DFT results

tetragonal Rb2MgCrF6 in I4/mmm | r2SCAN+U | E_form: -3.20 eV/atom
monoclinic GaSn4 in C2/m | r²SCAN | Fermi-level DOS projected onto Ga 4s orbitals (per eV per Ga atom): 0.099 | Fermi-level DOS projected onto Ga 4p orbitals (per eV per Ga atom): 0.28 | Fermi-level DOS projected onto Sn 5s orbitals (per eV per Sn atom): 0.078 | Fermi-level DOS projected onto Sn 5p orbitals (per eV per Sn atom): 0.41
monoclinic CoNpI6 in C2/m | HSE | calculated minimum direct band gap: 2.00 eV
orthorhombic Ba5In2Bi6 in Pbam | r2SCAN+rVV10 | Fermi-level DOS projected onto Ba 5d orbitals (per eV per Ba atom): 0.019 | Fermi-level DOS projected onto In 5s orbitals (per eV per In atom): 0.013 | Fermi-level DOS projected onto In 5p orbitals (per eV per In atom): 0.008 | Fermi-level DOS projected onto Bi 6s orbitals (per eV per Bi atom): 0.002 | Fermi-level DOS projected onto Bi 6p orbitals (per eV per Bi atom): 0.054
orthorhombic MgTi5Zn6 in Immm | r²SCAN | closest Ti–Zn contact distance: 2.72 Å | closest Mg–Zn contact distance: 2.76 Å
Cs2NaGaP2 in Ibam | r2SCAN+rVV10 | conduction-band density-of-states effective mass: 0.77 m₀ | N_c at 300 K: 1.7e+19 cm^-3 | energy separation between the two lowest conduction bands: 0.36 eV | effective mass of holes: 1.5 m₀ | density of states effective mass of holes: 5.1 m₀ | N_v at 300 K: 2.9e+20 cm^-3
monoclinic MgPd3B in C2 | r²SCAN | Drude plasma frequency: 3.55 eV | root-mean-square Fermi velocity: 5.40 ×10⁵ m/s | ρ_0 × λ: 22.5 ×10⁻¹⁶ Ω m² | ω_p,min: 3.01 eV | ω_p,max: 4.37 eV | figure of merit ρλ along the optimal transport axis: 16.3 ×10⁻¹⁶ Ω m²
tetragonal LaRh2Zn4 in P4_2/mnm | r²SCAN (remark: metallic, and in good metals electrons carry most of the heat) | electronic thermal conductivity from the Wiedemann–Franz law at 300 K: 36 W/m-K | bulk modulus divided by modulus of rigidity: 4.49 | longitudinal wave velocity: 4.14 km/s | transverse elastic wave velocity v_t: 1.72 km/s | average elastic wave velocity v_m: 1.94 km/s | Θ_D: 225 K | κ_ph,min: 0.64 W/m-K
cubic Sr2RhZrO6 in Fm-3m | r²SCAN | E_form: -2.72 eV/atom
orthorhombic CsYMnS3 in Cmcm | r2SCAN+rVV10 | number of electrons in occupied 5p states per Cs atom: 6.0 | occupied Cs 5p band center relative to the valence band maximum: -7.97 eV | number of electrons in occupied 4d states per Y atom: 1.8 | number of electrons in occupied 3d states per Mn atom: 5.4 | occupied Mn 3d band center relative to the valence band maximum: -2.40 eV | number of electrons in occupied 3p states per S atom: 4.9
TbGa3 in P63/mmc | r²SCAN | shear modulus: 48.3 GPa | Young's modulus of elasticity: 120 GPa | ν: 0.25 | ρ_calc: 7.98 g cm⁻³ | modulus of hydrostatic compression: 78.9 GPa | Ranganathan–Ostoja-Starzewski anisotropy index: 0.39
monoclinic TlAg3Cl2F6 in C2/m | r2SCAN shifted to the HSE06 gap | principal refractive index at 589 nm (35° from a): 1.19 | refractive index at 589 nm at 38° to the c axis: 1.49 | index of refraction for b-polarized light (589 nm): 1.90
Ta10Ga6B in P-31m | r²SCAN | atomic volume: 15.9 Å³ per atom
BiMgIn2O6 in R3 | r²SCAN | number of electrons in occupied 5p states per In atom: 0.7 | occupied In 5p band center relative to the valence band maximum: -4.08 eV | number of electrons in occupied 2p states per O atom: 5.0 | occupied O 2p band center relative to the valence band maximum: -3.14 eV
orthorhombic Nb3V2B6 in Cmmm | r²SCAN | imaginary dielectric function ε_2 (interband only) at 0.5 eV: 69 | imaginary dielectric function ε_2 (interband only) at 0.75 eV: 43 | imaginary dielectric function ε_2 (interband only) at 1 eV: 34 | imaginary dielectric function ε_2 (interband only) at 1.25 eV: 34 | imaginary dielectric function ε_2 (interband only) at 1.5 eV: 26 | imaginary dielectric function ε_2 (interband only) at 2 eV: 21
NiZrF6 in Fm-3m | r2SCAN+U | average Bader volume of Ni: 8.7 Å3 | average Bader volume of Zr: 9.9 Å3 | average Bader volume of F: 16.1 Å3